DFT results

With r²SCAN+U, we obtain for Cu2MnTiO6 [P2/m] an E_f of -1.8 eV/atom.